Compound & Space group & Case & Method & Remark & Result \\
\hline
PuNi2Ga & P63/mmc & (0001) surface & PET-MAD, on structures that it relaxed and DFT didn't & on the Pu side of (0001), next to Ni and Pu & barrier to splitting adsorbed N2 by a learned potential, which relaxed the structures 0.52 eV; transition-state energy for splitting N2 by a learned potential, which relaxed the structures -1.443 eV; energy of N2's fragments side by side by a learned potential, which relaxed the structures -3.70 eV \\
Mn5GeB2 (001) surface & I4/mcm & - & PET-MAD, on structures that it relaxed and DFT didn't & on (001), next to Mn & barrier to splitting adsorbed N2 by a learned potential, which relaxed the structures 0.96 eV; transition-state energy for splitting N2 by a learned potential, which relaxed the structures -1.18 eV \\